DFT results

[rev-vdW-DF2//r2SCAN+rVV10] a-SiO2 slab with 4.1 surface OH per nm², reaction pyrrole → NC4H4* + H* (by N-H scission, opening one of the surface's Si-O bonds), 1.45 nm² of surface per supercell (remark: r2SCAN+rVV10 missed its lab check on barriers; one patch of a glass that a learned potential made; the slab has a lower form): ΔE‡ relative to the separated reactants = 1.27 eV